First-principles data

r²SCAN predicts that Ni20Zn3B6 [Fm-3m] has an unscreened intraband plasma energy of 2.52 eV, a plasmonic FOM (−Re ε/Im ε) at 633 nm of 0.49, a solar absorptivity of the opaque material of 36 %, a fraction of daylight transmitted by a 10-nm-thick film of 30 % and an absorptive part ε<sub>2</sub> of the interband dielectric function averaged from 800 to 2500 nm of 63. r²SCAN predicts that Zr3Pd4P3 [Pnma] has a ρλ figure of merit along the worst transport axis of 54.1 ×10⁻¹⁶ Ω m². r²SCAN gives tetragonal strontium platinum copper arsenide (Sr<sub>2</sub>PtCu<sub>3</sub>As<sub>4</sub>) [P-4m2, no. 115] a cell volume per atom of 19.0 Å³ per atom. r²SCAN gives BiPt2O6 [P-31m] an imaginary part of the interband dielectric function at 3 eV of 4.9 and an imaginary part of the interband dielectric function at 5 eV of 8.7. r2SCAN+rVV10 shifted to the HSE06 gap gives tetragonal I<sub>2</sub>K<sub>2</sub>ORb<sub>2</sub> [I4/mmm, no. 139] a theoretical absorption threshold measured from the band-gap energy of 0.27 eV, a direct-transition absorption onset at α = 10 × 10⁴ cm⁻¹ of 4.63 eV, a coefficient of direct absorption for 589 nm light of 0.00 per μm and an ideal solar cell efficiency η (thickness L = 0.5 μm, direct absorption) of 8.3 %. r²SCAN predicts that TiPd4Zn3 [I4/mmm] has a colour parameter L* of 82, an a* coordinate in CIELAB color space of -2, a CIELAB yellow-blue coordinate b* of -1 and a CIE 1976 a,b chroma of 3. r2SCAN+U+rVV10 predicts that triclinic titanium bromide (TiBr<sub>3</sub>) [P-1, no. 2] has a magnetic moment of 0.25 μB/atom. r²SCAN gives BaAg9In2 [R-3m] a n(Ba 5p) per atom summed over filled states of 6.0, an E<sub>F</sub>-referenced center of mass of the occupied Ba 5p partial DOS of -13.98 eV, a n(Ag 4d) per atom summed over filled states of 9.9, an E<sub>F</sub>-referenced center of mass of the occupied Ag 4d partial DOS of -4.91 eV, a n(In 5s) per atom summed over filled states of 1.5 and an E<sub>F</sub>-referenced center of mass of the occupied In 5s partial DOS of -4.89 eV. r2SCAN+rVV10 shifted to the HSE06 gap predicts that triclinic rubidium potassium neptunium chloride (RbKNp<sub>2</sub>Cl<sub>8</sub>) [P-1, no. 2] has a zero-frequency electronic refractive index of 1.73, a high-frequency dielectric constant ε<sub>∞</sub> of 2.99, a 589 nm refractive index of 1.75, a long-wavelength birefringence of 0.037, a double refraction for 589 nm light of 0.042 and a V<sub>d</sub> of 38. r2SCAN+rVV10 predicts that triclinic rubidium sodium tantalum sulfide (Rb<sub>2</sub>NaTaS<sub>4</sub>) [P-1, no. 2] has a n(Rb 4p) per atom summed over filled states of 6.0, a Rb 4p-band center vs. VBM (occupied states) of -10.05 eV, a n(Ta 5d) per atom summed over filled states of 3.6, a n(S 3p) per atom summed over filled states of 4.9 and a S 3p-band center vs. VBM (occupied states) of -1.63 eV. r2SCAN shifted to the HSE06 gap gives orthorhombic KAl(CO<sub>3</sub>)(OH)<sub>2</sub> [Cmcm, no. 63] a zero-frequency electronic refractive index of 1.55, a high-frequency dielectric constant ε<sub>∞</sub> of 2.41, a 589 nm refractive index of 1.56, a long-wavelength birefringence of 0.115, a double refraction for 589 nm light of 0.121 and a V<sub>d</sub> of 75. When it is measured, the refractive index is 1.502 (at 589 nm, least principal value). r²SCAN predicts that tetragonal calcium iron iridium silicide (CaFeIrSi<sub>2</sub>) [I-4m2, no. 119] has a principal component of the electric field gradient at the calcium site of -1.95 ×10²¹ V/m², an asymmetry parameter η of the Ca EFG tensor of 0.19, an absolute value of the nuclear quadrupole coupling constant of calcium of 1.92 MHz, a highest-frequency Ca NQR line of 0.410 MHz, a principal component of the electric field gradient at the iron site of 2.01 ×10²¹ V/m² and an asymmetry parameter η of the Fe EFG tensor of 0.40. r²SCAN predicts that tetragonal gadolinium nickel antimonide (GdNiSb<sub>2</sub>) [P4/nmm, no. 129] has a n(Sb 5s) per atom summed over filled states of 1.6, an E<sub>F</sub>-referenced center of mass of the occupied Sb 5s partial DOS of -9.73 eV, a n(Sb 5p) per atom summed over filled states of 3.5 and an E<sub>F</sub>-referenced center of mass of the occupied Sb 5p partial DOS of -3.30 eV. r2SCAN+rVV10 predicts that monoclinic thallium calcium neptunium sulfide (Tl<sub>2</sub>CaNpS<sub>4</sub>) [P2/m, no. 10] has a cell volume per atom of 26.2 Å³ per atom. r²SCAN predicts that monoclinic Y-Ni-Zn compound YNiZn<sub>11</sub> [C2/m, no. 12] has a ⟨V<sub>Bader</sub>⟩(Y) of 15.7 Å^3, a ⟨V<sub>Bader</sub>⟩(Ni) of 13.7 Å^3 and a ⟨V<sub>Bader</sub>⟩(Zn) of 14.7 Å^3. r2SCAN with spin–orbit coupling gives monoclinic C<sub>14</sub>H<sub>22</sub>O<sub>4</sub> [P2<sub>1</sub>, no. 4] a valence-band spin splitting of 2 meV and a conduction-band spin splitting of 0.00 meV. r2SCAN+rVV10 gives orthorhombic barium gold indium selenide (BaAu<sub>2</sub>InSe<sub>4</sub>) [I222, no. 23] a DOS at the Fermi level of 0.30 per eV per atom. r2SCAN+rVV10 predicts that monoclinic barium bismuth oxide (Ba<sub>4</sub>Bi<sub>2</sub>O) [P2<sub>1</sub>/m, no. 11] has an electron density-of-states effective mass of 0.27 m_0, a N<sub>C</sub> (300 K) of 3.4e+18 cm^-3, a CB1–CB2 separation of 0.46 eV, an effective mass (holes) of 0.69 m_0, a hole density-of-states effective mass of 1.5 m_0 and a N<sub>v</sub> at room temperature of 4.6e+19 cm^-3. r²SCAN gives rhombohedral Pt-Ag-Au compound PtAg<sub>6</sub>Au<sub>8</sub> [R-3, no. 148] an absorptive part ε<sub>2</sub> of the interband dielectric function averaged from 800 to 2500 nm of 42. r2SCAN+rVV10 predicts that monoclinic barium strontium arsenide (Ba<sub>2</sub>Sr<sub>3</sub>As<sub>4</sub>) [P2<sub>1</sub>/c, no. 14] has a n(Ba 5p) per atom summed over filled states of 6.0, a Ba 5p-band center vs. VBM (occupied states) of -13.16 eV, a n(As 4s) per atom summed over filled states of 1.8, an As 4s-band center vs. VBM (occupied states) of -9.34 eV, a n(As 4p) per atom summed over filled states of 4.7 and an As 4p-band center vs. VBM (occupied states) of -1.33 eV. r²SCAN gives HfFe3Zn9 [C2/m] a principal component of the electric field gradient at the hafnium site of 16.6 ×10²¹ V/m², an asymmetry parameter η of the Hf EFG tensor of 0.34, an absolute value of the nuclear quadrupole coupling constant of hafnium of 1356 MHz and a highest-frequency Hf NQR line of 287 MHz. r2SCAN+rVV10 predicts that monoclinic strontium calcium yttrium telluride (SrCa<sub>2</sub>YTe<sub>4</sub>) [P2/m, no. 10] has a bulk modulus B of 46 GPa. r²SCAN gives orthorhombic Y-Cu-Sn compound Y<sub>2</sub>Cu<sub>2</sub>Sn [Immm, no. 71] a d<sub>NN</sub>(Cu–Cu) of 2.41 angstrom, a NN Cu–Sn separation of 2.69 angstrom and a NN Y–Cu separation of 3.00 angstrom. HSE06 predicts that cubic As<sub>3</sub>Fe<sub>4</sub>O<sub>16</sub> [P-43m, no. 215] has a theoretical minimum vertical gap between the valence and conduction bands of 1.58 eV.